beta-indium monoselenide, nanosheet, number of layers: 3
functional: DFT-HSE06
ionization energy: 5.92 eV

CdZnO2 [R3m], (11-20) surface, 6.9 Å film
functional: DFT-PBE
ionization energy: 5.75 eV

ScGaO$_{3}$(100) [C2/m, no. 12], film thickness 19.0 Å
functional: DFT-PBE
ionization energy: 6.45 eV

ordered InP$_{0.5}$As$_{0.5}$(11$\bar{2}$0) [R3m, no. 160], film thickness 10.6 Å
functional: DFT-PBEsol
ionization energy: 5.01 eV

Ga$_{2}$NP(11$\bar{2}$0) [R3m, no. 160], film thickness 7.0 Å
functional: DFT-PBEsol
ionization energy: 5.32 eV

cadmium antimonide(010) [Pbca, no. 61], film thickness 12.4 Å
functional: vdW-DF-cx
ionization energy: 4.45 eV

In$_{5}$N$_{2}$P$_{3}$(11$\bar{2}$0) [R3m, no. 160], film thickness 7.8 Å
functional: r²SCAN+D3(BJ)
ionization energy: 5.38 eV

CuPt-ordered Ga$_{0.5}$Al$_{0.5}$As(11$\bar{2}$0) [R3m, no. 160], film thickness 4.1 Å
functional: DFT-PBE
ionization energy: 5.44 eV

ordered Ga$_{0.5}$Al$_{0.5}$N(11$\bar{2}$0) [P3m1, no. 156], film thickness 4.7 Å
functional: HSE06@PBE
ionization energy: 6.32 eV

ordered In$_{0.8}$Ga$_{0.2}$P(100) [Imm2, no. 44], film thickness 8.2 Å
functional: DFT-PBEsol
ionization energy: 5.25 eV

corundum-type indium sulfide(0001), film thickness 8.8 Å
functional: rSCAN
ionization energy: 7.27 eV

In2AsSb [P3m1], (11-20) surface, 9.1 Å film
functional: DFT-r2SCAN
ionization energy: 5.14 eV